AlGa₃GeO₈ [Cm] / HSE06 / calculated energy gap 4.60 eV
Ta₂O₅ [Cmmm], +2.4% biaxial strain in the (010) plane / DD-RSH-CAM / calculated energy gap 4.26 eV; vs experiment: unstrained Ta2O5 (phase not stated): band gap = 3.9 eV
Lu₂YAlO₆ [R3̄], on the lattice of La2YAlO6 / HSE06 / calculated energy gap 5.32 eV
ordered GaP₀.₂As₀.₂Sb₀.₆ [R3m], -1.6% biaxial strain in the (10-10) plane / optB86b-vdW / calculated energy gap 0.00 eV
CdZn₆S₇ [R3m] / OFR2 / calculated energy gap 1.69 eV
Sc₂AuO₂ [I4/mmm] / r2SCAN+rVV10 / calculated energy gap 0.00 eV
ZnTl₂SnAs₄ [I4̄2m], on the lattice of ZnIn2SnAs4 / SCAN / calculated energy gap 0.00 eV
H₂AsPZrO₆ [P3m1] / HSE06+D3 / calculated energy gap 6.17 eV
PdNiAuIn [Pmmm], -3% biaxial strain in the (001) plane, other dimensions held / rev-vdW-DF2 / calculated energy gap 0.00 eV
HfZrN₂O [I4mm] / optB88-vdW+U / calculated energy gap 1.81 eV
CsNa₂RhCl₆ [R3̄] / HSE06 / calculated energy gap 3.75 eV
RbGeSbBr6 [P312], -1% uniaxial strain along [0001] / HSE06 / calculated energy gap 3.40 eV
ordered TlCl₀.₄Br₀.₆ [C2/m] / rVV10 / calculated energy gap 1.95 eV
MgCd2ZnTe4 [Amm2] / LDA / calculated energy gap 0.96 eV
Ba₃WO₆ [R3̄] / evGW0@r2SCAN / calculated energy gap 4.80 eV
Pt₂S₂ClF₃ [P1] / DD-r2SCANH / calculated energy gap 3.73 eV